First-principles data

| compound | theory | remark | result |
|---|---|---|---|
| the gas-phase ligand exchange Ni(CH2CHCH2)2 + BH3 → NiH(CH2CHCH2) + BH2CH2CHCH2 | ωB97X-D3(BJ) | - | entropy of reaction at 298 K and 1 bar 52.1 J/(mol K); ZPE contribution to the enthalpy of reaction 3.9 kJ/mol |
| surface reaction HCN_ads → CN_ads + H_ads on single-crystal Ru(10-15) | harmonic transition-state theory on rev-vdW-DF2 | this method missed its lab check on barriers | log10 k_fwd (s⁻¹) at 200 °C 11.1; log10 k_fwd (s⁻¹) at 300 °C 11.5; log10 k_fwd (s⁻¹) at 400 °C 11.8; lg(k_rev/s⁻¹) at 300 °C, site-normalised, unit coverages 6.5; log10 of the reactive sticking coefficient at 300 °C 0.0 |